We ran LAK on HfWO5 in Pmc21 (remark: doubtful) and found that its directionally averaged hole effective mass (harmonic mean) is 5.091 m_0.
We ran rev-vdW-DF2 on GeBi3SbTe7 in P3m1 (+2.4% biaxial strain in (0001), no Poisson relaxation) and found that its directionally averaged hole effective mass (harmonic mean) is 0.109 m_0, its ΔE vs. the undeformed cell is 10.41 meV per atom and its direction-averaged in-plane stress σ_ip (positive for tension) is 2.012 GPa.
When lanthanum yttrium oxide in C2/m (under biaxial strain of -1% in the (001) plane) is calculated with PW91, the directionally averaged hole effective mass (harmonic mean) is 1.918 m_0.
We ran rSCAN on ordered Si0.5Sn0.5 in R3m and found that its directionally averaged hole effective mass (harmonic mean) is 0.132 m_0.
We ran r²SCAN+rVV10 on ordered Ge0.25Sn0.75O in Cm and found that its directionally averaged hole effective mass (harmonic mean) is 0.782 m_0.
We ran PBE+D3(BJ) on ordered WS1.25Se0.75 in Cm (under uniaxial strain of +0.5% in the [001] direction) and found that its directionally averaged hole effective mass (harmonic mean) is 0.694 m_0, its ΔE vs. the undeformed cell is 0.287 meV per atom and its uniaxial stress (+ tensile, − compressive) is 1.095 GPa.
We ran LDA on La2YAl3O9 in P-3m1 and found that its directionally averaged hole effective mass (harmonic mean) is 0.846 m_0.
When Sn2HfZrO6 in R3m is calculated with TASK, the directionally averaged hole effective mass (harmonic mean) is 0.880 m_0.
We ran r²SCAN+D3(BJ) on ordered Ga0.4Al0.6As in I-4m2 and found that its directionally averaged hole effective mass (harmonic mean) is 0.216 m_0.
When zirconium disulfide in P21/c (under uniaxial strain of +1.5% in the [001] direction) is calculated with PBE, the directionally averaged hole effective mass (harmonic mean) is 0.438 m_0.
We ran PBE on LuYO3 in P3m1 and found that its directionally averaged hole effective mass (harmonic mean) is 0.861 m_0.
We ran GFN1-xTB (tight binding) on AlB3N4 in Imm2 (remark: doubtful: it relaxed to a cell whose proportions differ from the given one's by over 8%) and found that its directionally averaged hole effective mass (harmonic mean) is 1.355 m_0.
We ran PBE on SnWO5 in Pmc21 (under biaxial strain of +0.8% in the (100) plane) (remark: doubtful) and found that its directionally averaged hole effective mass (harmonic mean) is 3.944 m_0.
We ran r2SCAN on GeHf2O6 in C222 (+1% biaxial strain in the (100) plane) (remark: doubtful) and found that its directionally averaged hole effective mass (harmonic mean) is 2.774 m_0.
We ran PBEsol on ordered LiTa0.5Nb0.5O3 in R-3 (under uniaxial strain of -0.5% in the [11-20] direction) (remark: doubtful) and found that its directionally averaged hole effective mass (harmonic mean) is 1.682 m_0.
When SiO2 in Cc (-3% uniaxial strain along [100]) is calculated with PBEsol (remark: doubtful), the directionally averaged hole effective mass (harmonic mean) is 2.181 m_0.
We ran PBE+D3(BJ) on Sn3SSe5 in P3m1 and found that its directionally averaged hole effective mass (harmonic mean) is 0.617 m_0.
When ordered CuIn0.5Ga0.5O2 in P-3m1 (under uniaxial strain of -1% in the [0001] direction) is calculated with PBE (remark: doubtful), the directionally averaged hole effective mass (harmonic mean) is 3.438 m_0.
When ordered AgTa0.5Nb0.5O3 in R3 (under biaxial strain of +2.4% in the (0001) plane) is calculated with PBE (remark: doubtful), the directionally averaged hole effective mass (harmonic mean) is 2.353 m_0.
When ZrGeSiO6 in P2 (under an applied pressure of 10 GPa) is calculated with PBEsol (remark: doubtful), the directionally averaged hole effective mass (harmonic mean) is 2.923 m_0.
We ran PBEsol on Ba2ZrTiO6 in P4/mmm (+3% biaxial strain in the (001) plane) and found that its directionally averaged hole effective mass (harmonic mean) is 1.248 m_0 and its direction-averaged in-plane stress σ_ip (positive for tension) is 9.098 GPa.
When TiSnO4 in Pnc2 (-1.6% uniaxial strain along [010]) is calculated with GLLB-SC (remark: doubtful), the directionally averaged hole effective mass (harmonic mean) is 2.247 m_0.
When Pb3ZrTi2O9 in Pm (under biaxial strain of +1.6% in the (010) plane) is calculated with PBE+U (remark: doubtful), the directionally averaged hole effective mass (harmonic mean) is 0.640 m_0.
When K3BiSbCl9 in P3m1 is calculated with RPBE, the directionally averaged hole effective mass (harmonic mean) is 0.956 m_0.
When sodium lanthanum titanate in Pmm2 is calculated with PBE (remark: doubtful), the directionally averaged hole effective mass (harmonic mean) is 1.416 m_0.
We ran PBE+D3(BJ) on ordered W0.25Mo0.75S2 in Pmm2 and found that its directionally averaged hole effective mass (harmonic mean) is 0.701 m_0.
When PbHgS2 in P3m1 is calculated with PBE+U, the directionally averaged hole effective mass (harmonic mean) is 0.719 m_0.
We ran GLLB-SC on PbZnSSe in Pmm2 and found that its directionally averaged hole effective mass (harmonic mean) is 0.585 m_0.
We ran rVV10 on WMo3Te8 in Imm2 and found that its directionally averaged hole effective mass (harmonic mean) is 1.437 m_0, its Voigt–Reuss–Hill shear modulus is 27.11 GPa, its Young's modulus (Voigt–Reuss–Hill average) is 66.41 GPa and its Poisson's ratio from the Hill-averaged bulk and shear moduli is 0.225.
When Ba3ZrTi2O9 in Pmm2 (at 4 GPa) is calculated with RPBE (remark: doubtful), the directionally averaged hole effective mass (harmonic mean) is 1.326 m_0.
When InScO3 in P63/mmc (-0.75% biaxial strain in the (0001) plane) is calculated with PBEsol (remark: doubtful), the directionally averaged hole effective mass (harmonic mean) is 0.730 m_0.
When CuAlTi2O6 in R3 (-2.25% biaxial strain in (0001), no Poisson relaxation) is calculated with rev-vdW-DF2 (remark: doubtful), the directionally averaged hole effective mass (harmonic mean) is 3.774 m_0.